Computed values

[r2SCAN meta-GGA] Zr₅TaSi₄(201) surface in P4/m: work function = 4.07 eV
[r2SCAN meta-GGA] Cr₅B₆(131) surface in Cmmm: work function = 5.03 eV